Computed values

Within r2SCAN, a (110)-oriented AuTiZn2 surface in F-43m, No. 216 (thickness t = 6.6 Å) is found to have a surface energy of 1.39 J/m2.
Within r2SCAN, a (100)-oriented Ge2NbSi2W surface in C2/m, No. 12 (thickness t = 4.1 Å) is found to have a surface energy of 1.69 J/m2.
Within r2SCAN, a (10-10)-oriented BaCoO8V2 surface in P-3, No. 147 (thickness t = 4.5 Å) (remark: doubtful: the reference from which the result counts may be unsound) is found to have a surface energy of 0.44 J/m2.
Within LDA+U+SOC, a (110)-oriented Cr2Mg2O7 surface in C2/m, No. 12 (thickness t = 4.9 Å) (remark: doubtful: it includes the strain energy of another functional's geometry) is found to have a surface energy of 0.93 J/m2.
a (100)-oriented tetragonal CoRh2Sb surface (thickness t = 3.9 Å) was studied in PBEsol, where its surface energy equals 1.86 J/m2.
Within MEAM (force field), the (11-20) surface of Fe5Co in P-3m1 (7.9 Å film) is found to have a surface energy of 2.36 J/m2.
The (100) surface of BaMgAuGa2 in Imm2 (6.7 Å film) was studied in r2SCAN, where its surface energy equals 0.86 J/m2.
a (001)-oriented InNbO4 surface in C2/m, No. 12 (thickness t = 13.3 Å) was studied in PBEsol, where its surface energy equals 0.92 J/m2.
Within r2SCAN, a (11-20)-oriented Al3GaN2P2 surface in P3m1, No. 156 (thickness t = 7.0 Å) is found to have a surface energy of 0.55 J/m2.
The (010) surface of NiCuAl in Cmcm (17.6 Å film) was studied in N12 (remark: doubtful: it includes the strain energy of another functional's geometry), where its surface energy equals 2.14 J/m2.
Within PET-OMat-S (machine-learned potential), a (11-20)-oriented AsCuSr surface in P-6m2, No. 187 (thickness t = 8.3 Å) is found to have a surface energy of 0.81 J/m2.
Within r2SCAN+SOC, the (100) surface of In2Al3P2As3 in C2 (13.6 Å film) (remark: doubtful: it includes the strain energy of another functional's geometry) is found to have a surface energy of 1.12 J/m2.